DFT results

| Formula | Symmetry | Functional | Result |
|---|---|---|---|
| ZnNi4O8 | Imm2 | r²SCAN+U | maximum local moment m_max 0.99 μ_B; saturation magnetic polarisation Js 0.18 T; lowest energy among non-FM spin configurations, referenced to FM 6 meV per magnetic atom |
| ordered Na0.5Li0.5Te3 (10-11) surface | P3m1 | r²SCAN+rVV10 | surface energy 0.3 J/m^2 |